According to mBEEF, ordered TiSnS<sub>0.5</sub>Se<sub>3.5</sub> (P1) has an electronic DOS in a window of about ±0.4 eV centered on the Fermi energy of 0.312 states/eV per atom.
At the r2SCAN+SOC level, A15 Mo3Pt (Pm-3n) shows an electronic DOS in a window of about ±0.4 eV centered on the Fermi energy of 0.972 states/eV per atom.
At the LDA level, a neutral gallium monovacancy in Ca<sub>5</sub>MgGa<sub>2</sub> (Fmmm) (32-site supercell) shows an electronic DOS in a window of about ±0.4 eV centered on the Fermi energy of 0.941 states/eV per atom.
According to r2SCAN+rVV10, Y substituting for Sr (9-fold site) in Sr2CuFeO3S (P4/nmm) (12.5% Y) has an electronic DOS in a window of about ±0.4 eV centered on the Fermi energy of 0.182 states/eV per atom, a spin polarization near the Fermi level of -74.92 %, a total magnetization of the cell of 18.51 μ_B and a maximum site-projected spin moment of 3.855 μ_B.
At the HSE06 level, neutral antisite hafnium on the manganese sublattice in Hf<sub>2</sub>Mn<sub>3</sub>Ga (R-3m) (24-site supercell) shows an electronic DOS in a window of about ±0.4 eV centered on the Fermi energy of 0.508 states/eV per atom.
At the HSE06 level, Ru substituting for Co (site 4 of 7) in Co7Ni2Cu (P3m1) (14.3% Ru) shows an electronic DOS in a window of about ±0.4 eV centered on the Fermi energy of 0.359 states/eV per atom, a spin polarization near the Fermi level of -28.37 %, a total magnetization of the cell of 14.83 μ_B and a maximum site-projected spin moment of 2.192 μ_B.
According to optB86b-vdW, lithium replacing nickel (site 3 of 3) in FeNi<sub>6</sub> (I4/mmm) (16.7% Li doping) has an electronic DOS in a window of about ±0.4 eV centered on the Fermi energy of 1.223 states/eV per atom, a spin polarization near the Fermi level of -42.80 %, a total magnetization of the cell of 5.043 μ_B and a maximum site-projected spin moment of 2.508 μ_B.
At the PBEsol level, a neutral niobium monovacancy in TaNb<sub>4</sub>Si<sub>3</sub> (C2/c) (32-site supercell) shows an electronic DOS in a window of about ±0.4 eV centered on the Fermi energy of 0.590 states/eV per atom.
At the r2SCAN level, a neutral Ba vacancy in trigonal BaSi2 (P-3m1) (27-atom cell) shows an electronic DOS in a window of about ±0.4 eV centered on the Fermi energy of 0.353 states/eV per atom.
At the optB88-vdW level, K2NiF4-type Sr<sub>2</sub>RuO<sub>4</sub> shows an electronic DOS in a window of about ±0.4 eV centered on the Fermi energy of 0.492 states/eV per atom.
At the HSE03 level, CaCuBi (P6<sub>3</sub>mc) shows an electronic DOS in a window of about ±0.4 eV centered on the Fermi energy of 0.044 states/eV per atom.
According to HSE06, SrLaGe4 (I-4m2) has an electronic DOS in a window of about ±0.4 eV centered on the Fermi energy of 0.275 states/eV per atom.
According to r2SCAN+rVV10, Sc substituting for Al in τ-MnAl (P4/mmm) (1 in 16) has an electronic DOS in a window of about ±0.4 eV centered on the Fermi energy of 0.559 states/eV per atom, a spin polarization near the Fermi level of -41.02 %, a total magnetization of the cell of 42.63 μ_B and a maximum site-projected spin moment of 2.886 μ_B.
According to mBEEF, SrAg<sub>3</sub>Se<sub>3</sub> (R-3) has an electronic DOS in a window of about ±0.4 eV centered on the Fermi energy of 0.681 states/eV per atom.
At the HSE06 level, gallium replacing aluminum (7-fold site) in SrZn<sub>2</sub>Al<sub>5</sub> (Immm) (1/20 substitution) shows an electronic DOS in a window of about ±0.4 eV centered on the Fermi energy of 0.214 states/eV per atom.
According to r2SCAN, tin replacing indium in Y<sub>6</sub>RuIn<sub>2</sub> (P31m) (1/6 substitution) has an electronic DOS in a window of about ±0.4 eV centered on the Fermi energy of 0.986 states/eV per atom.